{"formula": "amorphous Ga-Zn mixed oxide with a molar Ga-to-Zn ratio of 1:2", "case": "mean spectrum of 8 random O atoms, quenched structure 4, no defects, broadening of 1 eV, energy axis shifted so the ZnO peak matches experiment", "xc": "r2SCAN with a full core hole", "remark": "such values missed their lab check; a learned potential made the glass", "O K-edge absorption threshold (taken at a cross-section of 0.25 Mb) [eV]": 532.24, "intensity-weighted mean energy of the O K-edge absorption (528–548 eV) [eV]": 538.74, "energy position E_max of the only O K-edge XAS maximum [eV]": 534.9}